Simulation summary

* ZrCoNiSi2 in I-4m2, No. 119, -2% uniaxial strain along [001]: HSE06 hybrid DFT net moment 0.33 μB per atom
* MnTiF6 in Fm-3m, No. 225, -1% uniaxial strain along [111]: DFT (PBEsol) net moment 0.62 μB per atom
* NiNbTe in P3m1, on the lattice of NiSbTe: r²SCAN+SOC net moment 0.33 μB per atom
* YNiMnZn in R3m, No. 160: MS2 net moment 0.93 μB per atom
* Mn4Pt3Ni in P4/mmm, No. 123: HSE06 hybrid DFT net moment 2.37 μB per atom
* LiCo2GaO4 in I-42m, No. 121: r2SCAN meta-GGA (remark: not the ground state) net moment 0.75 μB per atom
* VRhSb in F-43m, No. 216, at 2.5 GPa: r²SCAN+rVV10 net moment 0.33 μB per atom
* CoRh2Pt in I-4m2, No. 119: PBEsol+SOC net moment 0.59 μB per atom